According to r2SCAN meta-GGA, the (011) surface of Ge2SiS6 in Ibam has a surface energy of 0.3 J/m2. At the r²SCAN, with independent particles level, MnCo2Al4 in #166 shows a film's extinction coefficient k at 365 nm of 2.06 and a film's refractive index n at 365 nm of 2.88. At the r²SCAN+rVV10 level, Na2SO4-II shows a shear modulus of 27 GPa and a Young's modulus of 68 GPa. When Na2SO4 (thenardite, Fddd) is measured, the shear modulus is 22.3 GPa (single crystal, 298 K, isotropic aggregate value). At the r2SCAN meta-GGA level, Bi2Mg4O9(0001) surface in #165 shows an ionization energy of 6.2 eV. At the r²SCAN's bands fitted to HSE06's (with spin-orbit coupling) level, BaMg2P2 in P-3m1 shows a band gap of the bands used, in HSE06 with spin-orbit coupling of 1.77 eV. At the r2SCAN meta-GGA level, CoGe2 in #64 shows a spin polarisation of the current, negative for the minority spin of 0.00 %, a lowest plasma frequency of any direction of 1.67 eV, a highest plasma frequency of any direction of 4.33 eV, a resistivity times mean free path of 18.8 10⁻¹⁶ Ω m², a resistivity times mean free path, along the best axis of 13.6 10⁻¹⁶ Ω m² and a resistivity times mean free path, along the worst axis of 63.6 10⁻¹⁶ Ω m². According to r2SCAN meta-GGA, Y2InS in #194 has a formation energy of -1.4 eV/atom. At the HSE06 hybrid DFT level, Sr3CdO4 in Pm-3m shows a calculated band gap of 1.9 eV. At the r2SCAN meta-GGA level, Ti2CuSi2(31-1) surface in #12 shows a work function of 4.4 eV. According to HSE06 hybrid DFT, La3AsS6 in Cmc21 has a calculated least direct gap of 2.78 eV. According to perturbation theory (r²SCAN), MgIn2SnAs4 in #121 has an electronic permittivity, as AMSET was given it of 10.9. At the Meep, on r²SCAN level, MgTi2O4 in #160 shows a contrast of the mask's dense lines of 100 % and a mask's difference in best focus between two pitches of 21.1 nm.